Calculated properties

polar orthorhombic Hf₀.₅Zr₀.₅O₂ (space group 29) with cation-site Y at 6.25% and compensating O vacancies on 1.56% of the O sublattice, (001) film at -1% biaxial strain, one quasi-random Hf15Zr15Y2O63 cell
functional: r2SCAN+rVV10
effective coordination number around O: 3.4
average bond distance of O to its bonded neighbors: 2.132 Å